{"compound": "otherwise H-passivated Si(110) surface", "system": "reaction NH3(g) → NH2* + H* (dissociative adsorption) at two top atoms that surface each other across a trough (bare Si and bare Si), 1.25 nm² surface cell", "method": "ωB97M-V//r2SCAN+rVV10", "remark": "r2SCAN+rVV10 missed its lab check on barriers", "activation barrier from the adsorbed state [eV]": 0.35, "apparent activation energy (TS relative to the separated reactants) [eV]": -1.52, "reverse barrier height Eb,rev [eV]": 1.35}
{"compound": "methylated amorphous SiO2 (a model of SiOCH), with 2.8 Si-CH3 and 1.4 OH per nm²", "system": "reaction Ru(cymene)(chd) → Ru(cymene)* + chd (Ru(cymene)(chd) = (1,3-cyclohexadiene)(p-cymene)ruthenium), 1.45 nm² cell", "method": "HSE06-D3(BJ)//r2SCAN+rVV10", "remark": "r2SCAN+rVV10 missed its lab check on barriers; a higher saddle may lie on the way; a lower path may exist; one patch of a glass that a learned potential made; the slab may have a lower form", "Ea from the adsorbed state [eV]": 3.76, "apparent barrier (transition state vs. separated reactants) [eV]": 2.74}